Calculated properties

Within DFT-PBEsol, Ti<sub>5</sub>Pt<sub>3</sub> (Im-3m) (same cell size and shape as Ti<sub>5</sub>Rh<sub>3</sub>) is found to have a computed electronic band gap of 0.00 eV.
TiRhNiCu (Pmmm) (same cell size and shape as HfRhNiCu) was studied in WC, where its computed electronic band gap equals 0.00 eV.
Within GFN1-xTB (tight binding), ScB<sub>3</sub>N<sub>4</sub> (P-4m2) (same cell size and shape as AlB<sub>3</sub>N<sub>4</sub>) is found to have a computed electronic band gap of 0.34 eV.
Within DFT-PBEsol, ordered TiSi<sub>0.5</sub>Ge<sub>0.5</sub> (Amm2) is found to have a computed electronic band gap of 0.00 eV.
Al<sub>7</sub>PAs<sub>4</sub>Sb<sub>2</sub> (R3m) (same cell size and shape as Ga<sub>7</sub>PAs<sub>4</sub>Sb<sub>2</sub>) was studied in hybrid DFT (HSE06), where its computed electronic band gap equals 1.16 eV.
SnZrSi2O7 (C2) (on the lattice of SnZrGe2O7) was studied in B3LYP, where its computed electronic band gap equals 4.67 eV.
Within DFT-PBEsol, GaAl<sub>2</sub>P<sub>3</sub> (P3m1) (+3% [0001] uniaxial strain, lateral dimensions fixed) is found to have a computed electronic band gap of 1.37 eV.
Within hybrid DFT (HSE06), HfTiVN<sub>3</sub> (P3m1) ((0001)-plane biaxial strain: -1.6%) is found to have a computed electronic band gap of 0.00 eV.